Simulation summary

Within r2SCAN, silver magnesium aluminum telluride (AgMg$_{2}$AlTe$_{4}$) (I$\bar{4}$2m) is found to have a magnetic moment per atom of 0.00 Bohr magnetons per atom.
Within r2SCAN+rVV10, RbCdBi (P4/nmm) is found to have a density ρ of 6.38 g cm⁻³, a signed distance to the hull of all other phases (positive above) of -57 meV per atom, an energy of cohesion of 1.99 eV atom⁻¹ and an electronic density of states at the Fermi level N(E$_{F}$) of 0.10 per eV per atom.
Tl$_{2}$GeSe$_{3}$ (P$\bar{1}$) was studied in DD-r2SCANH with spin-orbit coupling, where its smallest vertical gap relative to the band gap E$_{g}$, both from DD-r2SCANH equals 0.16 eV.
The (1 1 0) face of NdPt$_{2}$Zn$_{9}$ intermetallic (I4$_{1}$/amd) (slab: large) was studied in the study of adsorption in BEEF-vdW (on RPBE's structures), where its Bayesian error estimate σ for the adsorption energy of chlorine (BEEF-vdW) equals 0.15 eV, its BEEF-vdW ensemble standard deviation of the OH adsorption energy equals 0.19 eV and its standard deviation of E$_{ads}$(Cl) − E$_{ads}$(OH) over the BEEF-vdW ensemble equals 0.08 eV.
CaSbO$_{3}$ (R3) was studied in HSE06, where its computed E$_{g}$^dir equals 3.53 eV.
Within r2SCAN, iron nickel antimonide (FeNiSb$_{4}$) (P2$_{1}$/c) is found to have a bulk modulus B$_{0}$ of 87 GPa.
MnCoGa2 (P4/mmm) was studied in r2SCAN, where its ΔH$_{f}$ equals -0.18 eV atom⁻¹.
Within r2SCAN, Ti$_{3}$CrPt$_{12}$ intermetallic (P4/mmm) is found to have a bulk modulus B$_{0}$ of 249 GPa.
The (0 0 1) face of strontium calcium germanide (SrCaGe) (Pnma) was studied in the study of adsorption in HSE06 (starting from r2SCAN+rVV10's structures) (remark: at this coverage), where its hybrid-DFT (HSE06) adsorption energy for *O equals -1.20 eV and its HSE06 adsorption energy difference ΔE_O* − ΔE_S* equals 1.11 eV.
Within r2SCAN, harmonic, Hf2V3Co (R-3m) is found to have a lowest zone-centre optical mode frequency calculated with r2SCAN (negative if imaginary) of 102 cm-1, a highest zone-centre mode frequency from r²SCAN, neglecting LO–TO splitting of 328 cm-1, a r2SCAN minimum phonon frequency ω$_{min}$ over cell-doubling modes (< 0 if imaginary) of 79 cm-1, a wavenumber of the largest imaginary mode at the r²SCAN level (written as negative, 0 if absent) of 0 cm-1, a max. phonon freq. (r2SCAN) of 331 cm-1 and an average phonon frequency (r2SCAN) of 182 cm-1.
gadolinium chromium boride (GdCrB$_{4}$) (Pbam) was studied in r2SCAN, where its shear modulus μ equals 206 GPa and its modulus of elasticity equals 460 GPa.
Within HSE06, K$_{3}$Ta$_{3}$O$_{6}$(BO$_{3}$)$_{2}$ (P$\bar{6}$2m) is found to have a computed energy gap of 4.23 eV. When K3Ta3O6(BO3)2 (P-62m) is measured, the band gap is 4.0 eV (tungsten bronze).
BeSiP$_{2}$ (I$\bar{4}$2d) was studied in r2SCAN+rVV10, where its bulk modulus B$_{0}$ equals 101 GPa.
Within HSE06, Pb8Ti7SiO24 (Pm-3m) is found to have a ΔH$_{f}$ of -2.27 eV atom⁻¹.
Within r2SCAN+rVV10, the (10$\bar{1}$4) face of magnesium nickel phosphide (Mg$_{2}$Ni$_{3}$P) (R$\bar{3}$m) (spin-unpolarized) is found to have a surface energy σ of 1.81 J m⁻².
Within r2SCAN+rVV10, Mn₁₅Sb₁₆Sr₈Y (Cm) (remark: the magnetic order is undecided) is found to have a maximum local moment m$_{max}$ of 4.29 μ_B, a μ_0M_s of 0.05 T, a spin polarization ratio at the Fermi energy (absolute value) of 44 % and an energy advantage of parallel spin alignment over the best alternative arrangement of -192 meV per magnetic atom.
MgCd$_{2}$TeSe$_{2}$ (Cmc2$_{1}$) was studied in r2SCAN+rVV10, where its computed E$_{g}$^dir equals 1.76 eV.
the Nb$_{2}$Te$_{2}$Se (1 0 $\bar{1}$) surface (P2$_{1}$/m) was studied in r2SCAN+rVV10, where its surface energy σ equals 0.35 J m⁻².
Be8Si7CAs4P12 (P1) was studied in HSE06, where its magnetic moment per atom equals 0.00 Bohr magnetons per atom.
Within r2SCAN, against HSE06's band edges, Na at the Sr position in strontium oxide (SrO$_{3}$) (Aea2) is found to have an acceptor CTL w.r.t. VBM of 1.64 eV and an energy separation between the deepest defect level and the nearest band edge of 1.64 eV.
strontium ruthenium arsenide (SrRu$_{2}$As$_{2}$) (I4/mmm) was studied in r2SCAN, where its density ρ equals 7.34 g cm⁻³, its signed distance to the hull of all other phases (positive above) equals -117 meV per atom, its energy of cohesion equals 4.79 eV atom⁻¹ and its electronic density of states at the Fermi level N(E$_{F}$) equals 0.33 per eV per atom.
Within r2SCAN, thallium tungsten oxide (Tl$_{6}$WO$_{12}$) (R$\bar{3}$) is found to have a ΔH$_{f}$ of -1.11 eV atom⁻¹.
Within HSE06, Ag$_{2}$BeSiS$_{4}$ (I$\bar{4}$) is found to have a computed E$_{g}$^dir of 3.56 eV.
Within a learned potential (on structures that it relaxed and DFT didn't), magnesium zinc tin oxide (MgZnSn$_{2}$O$_{6}$) (R3) (ion: O, by: vacancy, directions: 1) is found to have a diffusion barrier of oxygen vacancies along the easiest route, computed with a machine-learning force field (MLFF) of 1.15 eV.